Computed values

DFT-PBEsol predicts that orthorhombic Ca2GaSn in No. 38 has a formation energy per atom of -0.6 eV/atom.
DFT-PBEsol gives rhombohedral KB2AsO6 in No. 148 a formation energy per atom of -2.0 eV/atom.
DFT (r2SCAN) predicts that tetragonal Ta3TiMo2 in No. 123 has a formation energy per atom of -0.1 eV/atom.
r2SCAN+D3(BJ)-ATM gives La2OTe2 in Ibam a formation energy per atom of -2.6 eV/atom.
PET-MAD-S 1.6 (machine-learned potential) gives orthorhombic CuAlSSe in No. 24 a formation energy per atom of -0.9 eV/atom.
DFT (LDA) gives YRh4P3 in P4/mmm a formation energy per atom of -1.0 eV/atom.
PET-MAD-S 1.6 (machine-learned potential) gives monoclinic In2GaAl2N5 in No. 8 a formation energy per atom of -0.8 eV/atom.
DFT-PBEsol gives Ti3Pt2CoAl3 in P-62m a formation energy per atom of -0.8 eV/atom.
DFT-PBEsol predicts that tetragonal MgTi2Rh3 in No. 123 has a formation energy per atom of -0.8 eV/atom.
DFT (LDA) predicts that monoclinic CdZn2Te3 in No. 9 (remark: doubtful: it includes the strain energy of another functional's geometry) has a formation energy per atom of -0.4 eV/atom.
hybrid DFT (HSE06) gives orthorhombic Sc3SeO2 in No. 71 a formation energy per atom of -2.2 eV/atom.
MS0 gives hexagonal ZrRuC in No. 189 a formation energy per atom of -0.3 eV/atom.
vdW-DF2 predicts that cubic TiRhCuSn in No. 216 has a formation energy per atom of -0.3 eV/atom.
RPA@r2SCAN gives trigonal MgAu2ZnGa in No. 156 a formation energy per atom of -0.3 eV/atom.
DFT (r2SCAN) gives orthorhombic Cd2Ag3 in No. 71 a formation energy per atom of -0.1 eV/atom.
DFT (r2SCAN) predicts that Sn5Si7 in Cm has a formation energy per atom of 0.2 eV/atom.